Calculated properties

At the GGA-PBE level, W3MoS8 (space group Imm2) (-1% biaxial strain in the (010) plane) shows a hole mass (harmonic mean over directions) of 0.685 m_e.

At the r²SCAN level, rhombohedral Cu1 Ga1 O1 Se1 (space group R3m) shows a density of states within about 0.2 eV of the Fermi level of 0.363 states/eV per atom and a mean Fermi velocity of 3.101 10⁵ m/s.